Calculated properties

Compound; Space group; System; Theory; Remark; Result
AlN; P63mc; Co on Al's site at the threading mixed (a+c) dislocation, Burgers vector 1/3⟨11-23⟩, line along [0001], glide plane (1-100), lowest core structure found, one defect per 10.0 Å of line; HSE06 on r²SCAN geometries; "the same calculation in r2SCAN missed its lab check in Si; may not be converged with the cell's size"; "defect–dislocation binding energy at EF = EV + 1.35 eV, positive for attraction 1.56 eV; defect–dislocation binding energy at EF = EV + 4.15 eV, positive for attraction 1.58 eV"
ZnInGaO4; R3m; Fe on Zn's site, ordered model, charge +2, 4 unpaired electrons, no free-carrier scattering, 1e20 defects/cm³; r²SCAN + T-matrix and Boltzmann transport; "this method missed its lab check on dopants that give free carriers; the defect's scattering is probably a little low; leaves out scattering by the defect's spin or reorientation; the real, disordered material conducts heat much less well"; "mean defect scattering rate of 0.5 THz phonons 0.022 ns⁻¹; mean defect scattering rate of 1.5 THz phonons 2.8 ns⁻¹; mean defect scattering rate of 2 THz phonons 30 ns⁻¹"
amorphous ternary oxide containing gallium and zinc in a mole ratio of 5 to 1; -; "O atom (bonded to 3 Ga; 3.76 Å from the defect) at interstitial H (charge +1; as a hydroxyl; nearest metals Ga at 2.4 Å, Ga at 2.5 Å, Ga at 2.5 Å, Zn at 3.0 Å and Ga at 3.1 Å)"; r2SCAN meta-GGA; "not checked against measurements; a learned potential made the glass; without the cell's charged background, about 0.2 eV higher per unit of positive charge; with the core hole its sign may differ"; "ΔEB(O 1s, initial state) with respect to the pristine-film O average 0.66 eV; initial-state contribution to the O 1s binding energy shift, referenced to the same atom with no defect present 0.16 eV"
interstitial hydrogen in amorphous indium tungsten zinc oxide (In:W:Zn = 3:1:2); -; mean across sites; HSE06 hybrid DFT; "a learned potential made the glass; not checked against measurements; the RPA puts such levels lower in energy; single trapped electrons weren't searched, and may be lower in hybrids"; "(+1/-1) transition level below the conduction band -0.04 eV; position of the +1/-1 charge-state transition below the conduction band bottom, once each charge state has taken any downhill hop -0.03 eV; conduction band minimum minus the (+1/-1) transition level (hydride centers only at charge -1) -0.35 eV"
dissociation of aqueous [Sn(C3H2O4)(H2O)2] into [Sn(C3H2O4)(OH)]⁻, H⁺ and H2O; -; ligand, in any protonation state: malonate; ωB97M-V/SMD//B3LYP-D4 with 12 explicit outer waters; "this method missed its lab check; the method's mean absolute error on like measurements is 1.6 log units"; "acid dissociation constant (pKa) at 25 °C 6.1; standard reaction Gibbs energy at 25 °C 34.9 kJ/mol"
aqueous H3PO4-assisted hydrolysis intermediate for Ge-Si bond scission in the SiGe model cluster GeH2(OH)-SiH3; -; "3 further explicit waters, etchant at 1 mol/L, direct path with no adduct; at this point: with the bond broken and a new group on the center"; B3LYP-D4/C-PCM; -; Ge-Si bond distance (bond to the leaving group) 6.265 Å
ruthenium silicide RuSi; Pm-3m; vacancy-assisted gallium migration, Si-site species + V_Si pair, chemical-potential range cut off by elemental precipitation or spontaneous vacancies, stability against other compounds not imposed; r2SCAN meta-GGA; "this method missed its lab check; may not be converged with the cell's size; diffusion in real samples may be far faster"; "Ea for diffusion, equilibrium cv, Ru-rich 2.03 eV; Ea for diffusion, equilibrium cv, Si-rich 2.30 eV"
GaF3(01-12) at its fivefold site; -; "ligand transfer F* + BCl3 → Cl* + BFCl2, which hands Cl to a top Ga atom (originally bonded to 5 F; already with 1 Cl in place of as many F), surface unit cell of 2.01 nm²"; HSE06-D3(BJ)//r²SCAN+rVV10; "r2SCAN+rVV10 missed its lab check on barriers; other bonds change too"; "forward activation barrier from an intermediate state 0.34 eV; transition-state energy relative to the separated reactants -0.88 eV; energy barrier of the back reaction from an intermediate 0.30 eV"
interstitial Sr in amorphous Si2N2O; -; charge +2, Fermi level at the gap centre, ⟨lowest-energy site⟩ averaged over the simulation cells; DD-PBE0 on r²SCAN geometries; "not checked against measurements; a learned potential made the glass; the guest binds to a flaw of the glass in some cells"; solution energy (atomic Sr reference) -3.51 eV
second transition state in the aqueous cleavage of the Si-O bond of Si(CH2OH)(OH)2-OSiH3 (a cluster model of a low-k film or a silane's monolayer) by HF2⁻; -; "3 further explicit waters, etchant at 1 mol/L, associative path; at this point: Si-O breaks and H transfer"; B3LYP-D4/C-PCM; -; "Si-O bond distance (bond to the leaving group) 2.067 Å; absolute value of the imaginary frequency 163 cm-1"
clean Si(100)-p(2×2) with buckled dimers; -; one impact of a neutral 50 eV Kr atom, incidence: normal, aim offset: 0.1 Å from the highest Si, impact parameters: 0.10 Å (Si, top) and 1.82 Å (Si, 1.4 Å below top), slab: 0 K; r²SCAN molecular dynamics; "the slab is thin for this impact; one trajectory, not a mean"; "final kinetic energy Ek of the atoms left behind after a 539 fs simulation 8.55 eV; ΔE_pot(t_end = 539 fs) 19.48 eV; heat carried away to the surrounding material via damping during the entire 539 fs simulation 21.66 eV"
antiferrodistortive TiSrO3; -; titanium-site technetium, charge state 0, total spin 3/2, approximate point group C1; HSE06 hybrid DFT; some of the distortion may be the host's own; "N↑ − N↓ summed over all O atoms 0.64 electrons; N↑ − N↓ summed over all Sr atoms 0.01 electrons; N↑ − N↓ summed over all Tc atoms 2.22 electrons; N↑ − N↓ summed over all Ti atoms 0.13 electrons"
RhAl intermetallic; Pm-3m; vacancy-assisted palladium migration, on the Al sublattice, in a pair with one Al vacancy; PBEsol on r²SCAN geometries; "the same calculation in r2SCAN missed its lab check; may not be converged with the cell's size; an upper bound"; Ea for diffusion at constant cv 3.15 eV
zincblende SiGe; -; zinc interstitial, an ordered alloy, charge +1, spin 1/2, about Td symmetry, nucleus: Si with 4 Ge at 2.40 Å, 9.91 Å from the atom with the most spin, mean of 12 alike; HSE06 hybrid DFT; the isotropic part lacks core polarization; "²⁹Si isotropic hyperfine coupling constant -3.37 MHz; axial component b of the ²⁹Si hyperfine tensor (A∥ = a + 2b) -0.38 MHz"
BiSbTe3; P2/m; bismuth-site iron, ordered alloy; r²SCAN+rVV10; -; "dNN(Fe–Te) at q = 0 2.76 Å; Δr(Fe) from the lattice site, q = 0 0.18 Å; dNN(Fe–Te) at q = -1 2.75 Å; Δr(Fe) from the lattice site, q = -1 0.15 Å"
Al(CH3CH(CH2)CH3)F2 adsorbed on Al-terminated Ni2Al3(10-11); -; -; r²SCAN+rVV10//rev-vdW-DF2; the same calculation in rev-vdW-DF2 missed its lab check; "adsorbate binding energy (negative = attractive) -2.68 eV; ΔEf [Al(s), CH4(g), HF(g), H2(g) reference] -2.52 eV"
a single Mg adatom on Au(111); -; -; transition-state theory on PBEsol with r²SCAN+rVV10's prefactor; "the same calculation in r2SCAN+rVV10 missed its lab check on barriers; only a scale, as the barrier is under 3 kT"; "adatom hop rate per path along the easy diffusion direction at 25 °C 3.2e+11 s⁻¹; adatom hop rate per path along the easy diffusion direction at 100 °C 5.1e+11 s⁻¹; adatom hop rate per path along the easy diffusion direction at 250 °C 8.4e+11 s⁻¹; adatom hop rate per path along the easy diffusion direction at 400 °C 1.1e+12 s⁻¹"
amorphous In-Ga-Zn-O (In:Ga:Zn = 2:2:1); -; hydroxyl's O at interstitial H (charge +1); HSE06 on r²SCAN geometries; "such values missed their lab check; a learned potential made the glass; some sites include a lasting rearrangement of the glass"; "¹⁷O NMR quadrupolar coupling magnitude abs(C_Q), averaged over 33 sites 5.60 MHz; min abs(C_Q) of ¹⁷O over 33 sites 2.83 MHz; largest absolute ¹⁷O NQCC (C_Q) of 33 oxygen sites 7.39 MHz; SD (1σ) of abs(C_Q) for ¹⁷O over 33 sites 0.95 MHz"
hydroxylated α-Al2O3 substrate, (0001) face, bridging OH site density 15.3 nm⁻²; -; reaction OH* + EtSH → SEt* + H2O (surface group's replacement), surface cell area 1.37 nm²; r²SCAN+rVV10; "not checked against measurements; a lower path may exist; the path ends above the lowest product, and the step's own rise may be far lower; the product isn't quite the equation's"; maximum uphill energy along the full pathway through desorption, from any state to any later one 3.06 eV
monoclinic HfO2; -; hafnium vacancy defect complexed with the hydrogen interstitial, spin state with total moment 0 μB for defect charge +1 and 1 μB for defect charge 0, metastable form of the defect at charge 0; HISS; "a lower electronic state was found; the carrier changes its orbital on the way; one vibration describes it poorly; the host also self-traps holes; such barriers missed their lab check, and real ones can be far lower"; "ΔEb for hole capture, q = 0 (classical, from potential energy curves along the configuration coordinate) 0.13 eV; Marcus activation energy for hole capture by the defect in charge state 0 0.15 eV"
amorphous In-Ga-Zn-O (In:Ga:Zn = 10:1:1); -; "In atom (with a share of the trapped electrons; neighbours O at 2.08, 2.09 and 2.24 Å; nearest metal In at 2.92 Å; 1.36 Å from the defect) at an O vacancy (charge 0; the missing O was bonded to 4 In; nearest metals In at 1.4 Å, In at 2.1 Å, In at 2.2 Å, In at 2.5 Å and In at 3.8 Å)"; LAK ΔSCF on r²SCAN geometries; "not checked against measurements; a learned potential made the glass; it may ionize in a larger cell"; EB(In 3d) − ⟨EB(In 3d, defect-free film)⟩ -0.33 eV
homogeneous gas reaction in which WH2F4 and SiH4 swap ligands to yield WH3F3 and SiH3F; -; -; transition-state theory with Eckart tunneling on r²SCAN-D4//ωB97X-D3(BJ); "not checked against measurements; a structure keeps a stray imaginary mode"; "log10 of the high-pressure-limit rate constant (cm³ molecule⁻¹ s⁻¹) at 100 °C -16.8; log10 of the high-pressure-limit rate constant (cm³ molecule⁻¹ s⁻¹) at 200 °C -16.1; log10 of the high-pressure-limit rate constant (cm³ molecule⁻¹ s⁻¹) at 300 °C -15.6; log10 of the high-pressure-limit rate constant (cm³ molecule⁻¹ s⁻¹) at 400 °C -15.2"
HfSiO4; I41/amd; silicon on the hafnium site complexed with hafnium-site yttrium, charge state -2, total spin 1/2, approximate point group C1; r²SCAN on HSE06 geometries; -; "N↑ − N↓ summed over all Hf atoms 0.01 electrons; N↑ − N↓ summed over all O atoms 0.34 electrons; N↑ − N↓ summed over all Si atoms 0.65 electrons; N↑ − N↓ summed over all Y atoms 0.00 electrons"
beta-Si3N4; P63/m; nitrogen-site phosphorus, defect in charge state -2 on the 6h N site, P in off-site relaxation, free carriers not counted as phonon scatterers, 1×10²⁰ cm⁻³, directional average; r²SCAN + T-matrix and Boltzmann transport; "this method missed its lab check on dopants that give free carriers; the defect's scattering is probably a little low; this method makes the pure crystal's conductivity far too high"; 1/κ_defective − 1/κ_pristine at 300 K 7.5 m K/kW
amorphous ternary oxide containing indium and gallium in a mole ratio of 2 to 1; -; "O atom (bonded to 2 In and 1 Ga; 3.43 Å from the defect) at interstitial H (charge +1; as a hydroxyl; nearest metals In at 2.5 Å, In at 2.6 Å, Ga at 2.6 Å, In at 3.0 Å and In at 3.3 Å)"; r2SCAN meta-GGA; "not checked against measurements; a learned potential made the glass; without the cell's charged background, about 0.2 eV higher per unit of positive charge; with the core hole its sign may differ"; "ΔEB(O 1s, initial state) with respect to the pristine-film O average -0.15 eV; initial-state contribution to the O 1s binding energy shift, referenced to the same atom with no defect present 0.16 eV"
3C-SiC; F-43m; silicon-site gold, 3C polytype, charge 0, spin 3/2, about Td symmetry, nucleus: Si with 4 C at 1.89 Å, 4.36 Å from the atom with the most spin, mean of 6 alike; r²SCAN on HSE06 geometries; -; Voronoi atomic spin population ρ 0.001 electrons
neutral aqueous hydrolysis of Si(OSiH3)(OH)2–OH (a cluster mimicking SiO2) at the Si–O bond; -; associative route in pure H₂O, 3 explicit waters in addition to the reactants; DLPNO-CCSD(T)/CBS//B3LYP-D4 plus ωB97M-V/SMD solvation; this method missed its lab check; "ΔG(separated reactants → reactant complex) at 25 °C 13.7 kJ/mol; Gibbs free energy of the first transition state (Si-O bond formation) relative to the separated reactants at 25 °C 60.6 kJ/mol; Gibbs free energy of the first intermediate (adduct) relative to the separated reactants at 25 °C 60.1 kJ/mol; second-intermediate free energy referenced to the free reactants (adduct, 25 °C) 94.4 kJ/mol; relative Gibbs energy of intermediate 3 (adduct, 25 °C, separated reactants = 0) 54.9 kJ/mol; TS4 Gibbs energy ΔG referenced to the separate reactants at 25 °C (Si–O bond rupture) 60.2 kJ/mol"
reaction intermediate for Si–O bond cleavage by OH⁻ in the SiO2 cluster model Si(OH)F2-OSiH3 in aqueous solution; -; "1 further explicit water, etchant at 1 mol/L, associative path; at this point: adduct"; B3LYP-D4/C-PCM; -; Si-O bond distance (bond to the leaving group) 1.671 Å
NH2-terminated α-cristobalite SiO2(101) (4.9 NH2/nm²); -; "N atom (in C6H18N3Sn; bonded to 2 C and Sn; one of 3 alike) of the adsorbed product of the step N-H* + Sn(NMe2)4 → N-Sn(NMe2)3* + HNMe2, 0.61 nm⁻² coverage"; r²SCAN ΔSCF on r²SCAN+rVV10 geometries; "not checked against measurements; one of several forms of this termination; the surface is metastable, as it has a lower form; the product may have lower forms"; "N 1s core-level shift relative to N bonded to 2 C and Sn in gas-phase Sn(NMe2)4 -0.87 eV; initial-state term of the nitrogen 1s core-level shift (CLS), taking nitrogen bonded to 2 C and Sn in an isolated Sn[N(CH₃)₂]₄ molecule as zero -0.29 eV; core-hole screening contribution to the nitrogen 1s shift relative to N bonded to 2 C and Sn in gaseous Sn(NMe2)4 -0.58 eV"
Sn–O bond cleavage in Sn(OH)3-OSn(OH)2CH3 (tin-oxo photoresist cluster model) by HF in aqueous solution; -; extra explicit waters: 3, etchant: 1 M, path: new group binds to the metal first; r²SCAN-D4/SMD//B3LYP-D4; "this method missed its lab check; includes the metal's uptake of water; the metal may hold too few waters; forms with a further bridge, which can be much lower, were left out"; "ΔG(separated reactants → reactant complex) at 25 °C -63.2 kJ/mol; Gibbs free energy difference ΔG at 25 °C of transition state 1 (Sn-F formation accompanied by H transfer) with respect to the sum of the isolated reactants -26.7 kJ/mol; intermediate free energy referenced to the free reactants (bond not yet broken, entering group other than water bonded to the metal, 25 °C) -84.7 kJ/mol; free energy of the second transition state (Sn–O bond breaking) relative to the isolated reactants at 25 °C -46.6 kJ/mol; ΔG of the product complex vs. separated reactants (25 °C) -73.4 kJ/mol"
Ge; -; substitutional iridium, charge-state-specific ground-state geometry; HSE06 hybrid DFT; -; "(+1/0) donor level above the valence band 0.35 eV; pressure derivative of the (+1/0) level position above the valence-band maximum -1 meV/GPa; ∂(E_CBM − ε(+1/0))/∂P 51 meV/GPa"
monoclinic ZrO2; P21/c; Cl on O's site next to interstitial F, charge -1, spin 1/2, on the O site with 3 Zr at a mean 2.09 Å, about C1 symmetry, nucleus: Cl with 4 Zr at 2.48 to 2.85 Å, 5 O at 2.54 to 2.82 Å and 1 F at 2.55 Å, part of the defect, 2.48 Å from the atom with the most spin; DD-PBE0 on HSE06 geometries; the sign means little, as η is near 1; eQV_zz/h for ³⁵Cl -11.7 MHz